DFT results

formula & symmetry & system & theory & result \\
\hline
La$_{4}$B$_{2}$N$_{5}$ & #12 & +1.6% uniaxial strain along [100] & WC & density of states within about 0.4 eV of the Fermi level 0.144 states/eV per atom \\
CsNiSi3O8 & C2, No. 5 & - & PBE+U & lattice constant a 9.305 Å; lattice constant b 13.47 Å; lattice constant c 7.276 Å; β of the conventional cell 115.4 ° \\
ZrPdS$_{4}$ & #10 & +2.4% biaxial strain in the (100) plane & LDA & lowest optical phonon at the zone centre (negative if imaginary) -108.7 cm⁻¹ \\
Nb$_{2}$IrNiSi$_{2}$ & #166 & - & MACE-MPA-0 (machine-learned potential) & volume 16.4 Å³/atom \\